Calculated properties

Calculations on Al at the Σ3 (112)[1-10] symmetric tilt grain boundary in fcc Ir (substituting on the most open Ir site, one solute atom per 0.72 nm²) with r2SCAN (remark: this method missed its lab check) yield a segregation energy relative to a substitutional site in bulk Ir (negative = favorable segregation) of 0.11 eV.